Computed values

Within r²SCAN, Nb2O6Pb [C2/c] is found to have a formation energy from the elements of -2.66 eV per atom. Within optB88-vdW, AlMo3Pt12 [P4/mmm] (remark: doubtful: it includes the strain energy of another functional's geometry) is found to have a formation energy from the elements of -0.26 eV per atom. Hf2Ni2Si6TaW [Cm] was studied in HSE06 (remark: doubtful: it includes the strain energy of another functional's geometry), where its formation energy from the elements equals -0.42 eV per atom. BaSrHf2O6 [Fm-3m] was studied in r²SCAN, where its formation energy from the elements equals -3.63 eV per atom. O4TiV [Pmn2_1] was studied in PBEsol, where its formation energy from the elements equals -2.72 eV per atom. MnPtY [Pmma] was studied in LDA (remark: not the ground state; doubtful: it includes the strain energy of another functional's geometry), where its formation energy from the elements equals -0.38 eV per atom. SrRuAs [P4/nmm] was studied in HSE06+D3(BJ), where its formation energy from the elements equals -0.77 eV per atom. Within r²SCAN, Ge2NiV2 [C2/m] is found to have a formation energy from the elements of -0.21 eV per atom. Within PBEsol, Ba2MgO6S [Fm-3m] is found to have a formation energy from the elements of -2.22 eV per atom. Within r²SCAN, HgIn4Te3 [P2/c] is found to have a formation energy from the elements of -0.30 eV per atom. FeNiPd [C2/m] was studied in AM05 (remark: doubtful: it includes the strain energy of another functional's geometry), where its formation energy from the elements equals -0.02 eV per atom. Within r²SCAN, V2Rh [I4/mmm] is found to have a formation energy from the elements of -0.29 eV per atom. Within PBEsol, AsInNa [C2/m] is found to have a formation energy from the elements of -0.32 eV per atom. Within LDA, CdIn2S4 [R3m] is found to have a formation energy from the elements of -0.63 eV per atom. MgPb2Te4Zn [Pmmm] was studied in PBEsol, where its formation energy from the elements equals -0.33 eV per atom. Within PBEsol, C2Cr2Ta [R-3m] is found to have a formation energy from the elements of -0.22 eV per atom. Br3Cl2GeINa2 [Cm] was studied in HSE06 (remark: doubtful: it includes the strain energy of another functional's geometry), where its formation energy from the elements equals -1.07 eV per atom. Within r²SCAN, B2Cu3Dy [P6/mmm] is found to have a formation energy from the elements of 0.05 eV per atom. Within r2SCAN+rVV10, C10H10Au2Cl2N2O2 [P-1] is found to have a formation energy from the elements of -0.18 eV per atom. Within PET-MAD-S 1.6 (machine-learned potential), CsI10P2Rb3 [Pmm2] is found to have a formation energy from the elements of -1.05 eV per atom. Within SevenNet-0 (machine-learned potential), Ni8In2Sb [C2/m] is found to have a formation energy from the elements of -0.02 eV per atom. Al6Sn5 [R-3c] was studied in r2SCAN+D3(BJ) (remark: doubtful: it includes the strain energy of another functional's geometry), where its formation energy from the elements equals 0.17 eV per atom. Within r²SCAN, MnPt7 [I4/mmm] (remark: doubtful: it includes the strain energy of another functional's geometry) is found to have a formation energy from the elements of -0.26 eV per atom. AlNb6Pb [Pm-3] was studied in HSE06 (remark: doubtful: it includes the strain energy of another functional's geometry), where its formation energy from the elements equals -0.11 eV per atom.